{"formula": "Cl substituting for Co at the Σ5 (310)[001] symmetric tilt grain boundary in fluorite CoSi2", "case": "one solute atom per 0.89 nm²", "xc": "DFT-PBEsol", "remark": "not checked against measurements", "E_seg at the most stable segregation site, relative to a substitutional site in bulk CoSi2 (negative if bound) [eV]": -0.60}